Calculated properties

When Sr2PdAg (P21/m) is calculated with vdW-DF3-opt1, the density of states within about 0.2 eV of the Fermi level is 0.502 states/eV per atom. When cubic ZrRuCoAl (F-43m, #216) is calculated with PBEsol+SOC, the density of states within about 0.2 eV of the Fermi level is 0.164 states/eV per atom. When tetragonal SrAu4Sb4 (I4/m, #87) is calculated with DFT-r2SCAN, the density of states within about 0.2 eV of the Fermi level is 0.244 states/eV per atom. When D1a MoNi4 is calculated with DFT (LDA), the density of states within about 0.2 eV of the Fermi level is 0.986 states/eV per atom. When MoNi3 (Pmmn) (-2.4% biaxial strain in the (010) plane) is calculated with DFT-HSE06, the density of states within about 0.2 eV of the Fermi level is 0.504 states/eV per atom, the energy relative to the unstrained cell is 20.19 meV/atom and the mean in-plane stress, positive in tension is -12.13 GPa. We ran OFR2 on tetragonal Fe2Ni3Cu (P4/mmm, #123) (+1.5% (110) biaxial strain) and found that its density of states within about 0.2 eV of the Fermi level is 0.681 states/eV per atom, its spin polarisation near the Fermi level is -47.20 % and its largest spin moment on one atom is 2.651 μB. When cubic UNi4Al (F-43m, #216) (+2% (001) biaxial strain) is calculated with DFT-r2SCAN (remark: doubtful: the average over energy may be far from the value at the Fermi level itself, and can even change the other way), the density of states within about 0.2 eV of the Fermi level is 1.249 states/eV per atom. When trigonal MoW2S4Se2 (P-3m1, #164) is calculated with vdW-DF-cx, the density of states within about 0.2 eV of the Fermi level is 0.403 states/eV per atom.